DFT results

Calculations on Si₃Ge₂Sn [I4̄m2] with r²SCAN+rVV10 yield a hole eff. mass (directional harmonic avg.) of 0.143 m_0.
With DFT (LDA), we obtain for ordered CaS₀.₂Te₀.₈ [I4̄m2] a hole eff. mass (directional harmonic avg.) of 1.881 m_0.
With r²SCAN-L, we obtain for LaSc₂O₄I [P4/mmm] a hole eff. mass (directional harmonic avg.) of 0.651 m_0.
Calculations on Ba₂Al₂O₅ [I4̄2m] with DFT-PBEsol (remark: doubtful: two programs disagree under PBEsol) yield a hole eff. mass (directional harmonic avg.) of 2.274 m_0.